DFT results

compound	symmetry	method	result
monoclinic Eu₅Pd₂	C2/c	DFT-r2SCAN	G 13.2 GPa; Young's modulus 34.5 GPa; Poisson's ratio ν 0.30; D_calc 7.28 g/cm^3; bulk modulus 29.0 GPa; elastic anisotropy index Aᵁ 0.48
triclinic AlCu₄Ga₃Se₈	P1	DFT-r2SCAN	average Bader charge of Cu 0.42 e; average Bader charge of Ga 1.06 e; average Bader charge of Al 2.20 e; average Bader charge of Se -0.88 e